Simulation summary

r2SCAN run on Ti2Sn (space group I4/mmm), +3.6% shear strain between [001] and [100] finished: lowest ω_opt(Γ) (< 0 if imaginary) = 187.4 cm⁻¹
vdW-DF-cx run on orthorhombic O (space group #63) finished: lowest ω_opt(Γ) (< 0 if imaginary) = 95.79 cm⁻¹
MACE-MPA-0 (machine-learned potential) run on trigonal Ga₂AlBSb₄ (space group #156), +2% biaxial strain in the (0001) plane finished: lowest ω_opt(Γ) (< 0 if imaginary) = 39.63 cm⁻¹
PET-OMat-S (machine-learned potential) run on tetragonal MoRh₃Zn₂ (space group #123) finished: lowest ω_opt(Γ) (< 0 if imaginary) = 95.04 cm⁻¹
PBEsol run on monoclinic Zn₄TaPN₆ (space group #8), on the lattice of Zn4AsPN6 finished: lowest ω_opt(Γ) (< 0 if imaginary) = 105.2 cm⁻¹
PBEsol run on rhombohedral Pb₂CdSn₂S₅ (space group #166), +1.5% biaxial strain in the (0001) plane, other dimensions held finished: lowest ω_opt(Γ) (< 0 if imaginary) = 32.28 cm⁻¹
HSE06 run on tetragonal Sc₃ZnAl₂ (space group #123), +1.5% biaxial strain in the (110) plane finished: lowest ω_opt(Γ) (< 0 if imaginary) = 116.5 cm⁻¹
PBEsol run on BaPb3S4 (space group Cmmm), +1.6% uniaxial strain along [010] finished: lowest ω_opt(Γ) (< 0 if imaginary) = -68.88 cm⁻¹
rigid-ion Morse (force field) run on SrMg7O8 (space group P3m1) finished: lowest ω_opt(Γ) (< 0 if imaginary) = 84.92 cm⁻¹
PET-OMAD-S (machine-learned potential) run on orthorhombic Mg₂Cd₃ZnS₆ (space group #21) finished: lowest ω_opt(Γ) (< 0 if imaginary) = 55.94 cm⁻¹, lattice thermal conductivity at 300 K, averaged over x, y and z = 8.043 W m⁻¹ K⁻¹, isotopically pure lattice thermal conductivity κ_pure at 300 K, averaged over x, y and z = 8.279 W m⁻¹ K⁻¹
r2SCAN run on monoclinic Ga₂AlB₃N₂P₄ (space group #8), +1.5% biaxial strain in the (001) plane finished: lowest ω_opt(Γ) (< 0 if imaginary) = 104.9 cm⁻¹
LDA run on wurtzite CdS, -1.5% uniaxial strain along [1-100] finished: lowest ω_opt(Γ) (< 0 if imaginary) = 39.15 cm⁻¹
MACE-MPA-0+D3(BJ) (machine-learned potential) run on rhombohedral Sr₃Bi₂Se₆ (space group #166), -0.5% uniaxial strain along [1-100] finished: lowest ω_opt(Γ) (< 0 if imaginary) = 26.53 cm⁻¹
PBEsol run on YbHgSn (space group P63mc), -2% biaxial strain in the (0001) plane finished: lowest ω_opt(Γ) (< 0 if imaginary) = 58.16 cm⁻¹
PBEsol run on tetragonal TiGeO₄ (space group #119), -1.2% biaxial strain in the (001) plane finished: lowest ω_opt(Γ) (< 0 if imaginary) = 193.6 cm⁻¹, lattice thermal conductivity at 300 K, averaged over x, y and z = 19.73 W m⁻¹ K⁻¹, c-axis lattice thermal conductivity at 300 K = 13.34 W m⁻¹ K⁻¹
MACE-MPA-0 (machine-learned potential) run on Al5P2As3 (space group Cm), at 6 GPa finished: lowest ω_opt(Γ) (< 0 if imaginary) = 84.91 cm⁻¹
r2SCAN+D3(BJ) run on trigonal Mg₂SiO₄ (space group #164) finished: lowest ω_opt(Γ) (< 0 if imaginary) = 153.2 cm⁻¹, one-third of the trace of the high-frequency dielectric tensor = 2.713, mean long-wavelength refractive index = 1.647, signed birefringence (n_ε − n_ω) = 0.025 [experiment: Mg2SiO4 (forsterite): refractive index = 1.67 (at 589 nm, single value for birefringent crystal); Mg2SiO4 (forsterite, Pnma): size of the birefringence = 0.035 (at 589 nm)]
PBEsol run on orthorhombic CdSnSTe (space group #25), on the lattice of CdHgSTe finished: lowest ω_opt(Γ) (< 0 if imaginary) = -47.32 cm⁻¹
optB88-vdW run on LaPd2Si (space group R-3m) finished: lowest ω_opt(Γ) (< 0 if imaginary) = 89.76 cm⁻¹
r2SCAN run on rhombohedral Li₂TlPBr₆ (space group #148) finished: lowest ω_opt(Γ) (< 0 if imaginary) = 28.28 cm⁻¹, one-third of the trace of the high-frequency dielectric tensor = 4.308, mean long-wavelength refractive index = 2.075
HSE06 run on monoclinic ordered Ba₁.₅Sr₀.₅Ag₂Se₃ (space group #8) finished: lowest ω_opt(Γ) (< 0 if imaginary) = 36.84 cm⁻¹
PBEsol run on rhombohedral TaNbCuAl₃ (space group #160), +2% uniaxial strain along [1-100], other dimensions held finished: lowest ω_opt(Γ) (< 0 if imaginary) = 112.2 cm⁻¹
r2SCAN+D3(BJ) run on triclinic C₄F₁₂P₂ (space group #2), at 0.5 GPa finished: lowest ω_opt(Γ) (< 0 if imaginary) = 20.83 cm⁻¹
r2SCAN+D3(BJ) run on trigonal SnPt₂Se₆ (space group #164), +1.5% biaxial strain in the (0001) plane finished: lowest ω_opt(Γ) (< 0 if imaginary) = 22.70 cm⁻¹
r2SCAN run on Ni5AuSn6 (space group R-3), at 12 GPa finished: lowest ω_opt(Γ) (< 0 if imaginary) = 72.00 cm⁻¹
r2SCAN run on orthorhombic Sc₃Hf₂AlRh₆ (space group #71), -2.4% biaxial strain in the (010) plane finished: lowest ω_opt(Γ) (< 0 if imaginary) = 93.79 cm⁻¹
r2SCAN run on Fr2NaScBr2Cl4 (space group I4/mmm), on the lattice of Fr2AgScBr2Cl4 finished: lowest ω_opt(Γ) (< 0 if imaginary) = 30.48 cm⁻¹, one-third of the trace of the high-frequency dielectric tensor = 2.997, mean long-wavelength refractive index = 1.731, signed birefringence (n_ε − n_ω) = 0.018
PBEsol0 run on rhombohedral Al4C3 (space group R-3m), +3.6% shear strain between [0001] and [11-20] finished: lowest ω_opt(Γ) (< 0 if imaginary) = 172.5 cm⁻¹
HSE06 run on AgAlS2 (space group P3m1) finished: lowest ω_opt(Γ) (< 0 if imaginary) = 32.31 cm⁻¹
PBEsol run on orthorhombic PbTi₂SnO₆ (space group #38), +3.6% biaxial strain in the (001) plane, other dimensions held finished: lowest ω_opt(Γ) (< 0 if imaginary) = 53.89 cm⁻¹, one-third of the trace of the high-frequency dielectric tensor = 6.356, mean long-wavelength refractive index = 2.521
PBEsol run on trigonal BaMgCu₂P₂ (space group #164), +0.5% biaxial strain in the (11-20) plane finished: lowest ω_opt(Γ) (< 0 if imaginary) = 78.84 cm⁻¹
PBEsol run on orthorhombic LuNbGe₄ (space group #38), on the lattice of LuHfGe4 (remark: doubtful: it relaxed to a cell whose proportions differ from the given one's by over 8%) finished: lowest ω_opt(Γ) (< 0 if imaginary) = 80.75 cm⁻¹